{"formula": "Q³ α-cristobalite SiO2(101) surface (4.9 SiOH nm⁻²)", "case": "band of the O-H stretch of OH bonded to Si (one mode per cell) at the reacting site after the step Mg-O-H* + HfCl4 → Mg-O-HfCl3* + HCl (earlier: MgCp2 binds at O-H and loses Cp as CpH, then H2O replaces the grafted group's Cp with OH, releasing CpH), cell area 1.6 nm²", "xc": "DFT-PBEsol", "remark": "not checked against measurements; the product may have lower forms; rough, from few k-points", "infrared intensity (per cell, summed over both in-plane directions) [km/mol]": 5.9}